{"formula": "BaLaAgS3 (barium lanthanum silver sulfide)", "sg": "P21/m", "xc": "BLYP", "remark": "doubtful: it includes the strain energy of another functional's geometry", "enthalpy of formation [eV per atom]": -1.8}
{"formula": "SrGaSb (strontium gallium antimonide)", "sg": "Pnma", "xc": "vdW-DF2", "remark": "doubtful: it includes the strain energy of another functional's geometry", "enthalpy of formation [eV per atom]": -0.7}
{"formula": "Sn2TiO4", "sg": "P42/mbc", "xc": "SCAN", "remark": "doubtful: it includes the strain energy of another functional's geometry", "enthalpy of formation [eV per atom]": -2.3}
{"formula": "intermetallic TaCu5", "sg": "P4/mmm", "xc": "LDA", "remark": "doubtful: it includes the strain energy of another functional's geometry", "enthalpy of formation [eV per atom]": 0.1}
{"formula": "In3Hg2ZnP3S3", "sg": "Cm", "xc": "PBEsol", "enthalpy of formation [eV per atom]": -0.3}
{"formula": "LuCuSrSe3", "sg": "Cmcm", "xc": "PBEsol", "enthalpy of formation [eV per atom]": -1.5}
{"formula": "Sc5SeS5", "sg": "C2/m", "xc": "HSE06", "remark": "doubtful: it includes the strain energy of another functional's geometry", "enthalpy of formation [eV per atom]": -2.1}
{"formula": "Sc2Te3 (scandium telluride)", "sg": "R-3c", "xc": "WC", "remark": "doubtful: it includes the strain energy of another functional's geometry", "enthalpy of formation [eV per atom]": -1.2}
{"formula": "Sc4As3Se", "sg": "Pm-3m", "xc": "MACE-MPA-0 (machine-learned potential)", "enthalpy of formation [eV per atom]": -1.5}
{"formula": "intermetallic Y3Co2Zn", "sg": "P4/mmm", "xc": "r²SCAN", "remark": "doubtful: it includes the strain energy of another functional's geometry", "enthalpy of formation [eV per atom]": -0.2}
{"formula": "ScZrZn2", "sg": "Fm-3m", "xc": "PBEsol", "enthalpy of formation [eV per atom]": -0.3}
{"formula": "CsLaTe2 (cesium lanthanum telluride)", "sg": "R-3m", "xc": "r²SCAN", "enthalpy of formation [eV per atom]": -1.8}
{"formula": "monazite-type SrSeO4", "xc": "PBEsol", "enthalpy of formation [eV per atom]": -1.8, "measured": "formation enthalpy -1143 kJ/mol (298 K)"}
{"formula": "HfCoSi2 (hafnium cobalt silicide)", "sg": "Cmcm", "xc": "PET-OMat-S (machine-learned potential)", "enthalpy of formation [eV per atom]": -0.7}
{"formula": "LiInSe2 (lithium indium selenide)", "sg": "R-3m", "xc": "HSE06", "remark": "doubtful: it includes the strain energy of another functional's geometry", "enthalpy of formation [eV per atom]": -0.9}
{"formula": "Rb2TeAt6", "sg": "I4/m", "xc": "r²SCAN", "enthalpy of formation [eV per atom]": -1.0}